Simulation summary

formula  symmetry  expt.  theory  calculated energy gap [eV]
CuITe2  P21/c  optical gap = 1.2 eV (single crystal, 298 K, spectral reflectance)  LDA  0.69
rock-salt ZnO  Fm-3m  ZnO (P63mc): band gap = 3.44 eV  GW (G₀W₀@PBE)  2.15